[r2SCAN] BaRh2P2 (space group I4/mmm): formation energy per atom = -1.10 eV per atom
[r2SCAN+rVV10] YbBr2 (space group Pbcn): smallest principal value of the lattice thermal conductivity tensor at 300 K from the Boltzmann transport equation with r²SCAN = 0.75 W/m-K, relative coherence contribution to the lattice thermal conductivity at 300 K (dispersion-corrected r2SCAN) = 15 %, r2SCAN+vdW average phonon linewidth-to-frequency ratio at 300 K = 3.9 %, anisotropy factor κ_lat(max)/κ_lat(min) at T = 300 K from the BTE with the r2SCAN meta-GGA = 1.18, phonon mean-free-path at a normalised accumulated thermal conductivity of 0.5 at 300 K (Peierls–Boltzmann equation, r²SCAN) = 15.4 nm, isotopically pure average lattice thermal conductivity at 300 K (r2SCAN, BTE) = 0.82 W/m-K
[HSE06] TlAuCl4 (space group I41/a): theoretical energy band gap = 2.31 eV
[PBEsol] LuAlTe (space group P4/nmm): net spin moment = 0.00 μ_B/atom
[r2SCAN] TaNbSn (space group Pnma): formation energy per atom = -0.10 eV per atom
[r2SCAN+rVV10] CsSnS3 (space group P-1): crystal density = 3.82 g/cm3, energy above the lowest-energy combination of other phases = -13 meV/atom, cohesive energy per atom = 3.57 eV per atom; vs expt.: density = 3.78 g/cm³ (triclinic, single crystal, calculated from X-ray cell)
[r2SCAN] AlNbO4 (space group P2/c): crystal density = 5.07 g/cm3, energy above the lowest-energy combination of other phases = 15 meV/atom, cohesive energy per atom = 6.64 eV per atom
[r2SCAN] ZrRuSi3 (space group I4mm): volume per atom = 15.9 Å3/atom
[r2SCAN+rVV10] Li2BaBi2 (space group I4/mmm): crystal density = 6.79 g/cm3, energy above the lowest-energy combination of other phases = -21 meV/atom, cohesive energy per atom = 2.95 eV per atom, density of states at the Fermi level = 0.36 per eV per atom
[the Bethe-Salpeter equation (on r2SCAN's bands)] KC4N3 (space group R32): BSE binding energy of the lowest singlet exciton = 3.427 eV, E(first bright exciton) − E(S_1) = 1828 meV, total oscillator strength density of the lowest-lying bright exciton = 5.74 per nm³, f_osc (first bright exciton, optimal polarization) = 8.6 per nm³, exciton singlet–triplet splitting = 266.3 meV
[r2SCAN+D4] RhTe6Cl3 (space group R-3c): volume per atom = 29.4 Å3/atom
[r2SCAN] TaVH3 (space group P4/nmm): crystal density = 9.96 g/cm3, energy above the lowest-energy combination of other phases = 41 meV/atom, cohesive energy per atom = 4.14 eV per atom, density of states at the Fermi level = 0.29 per eV per atom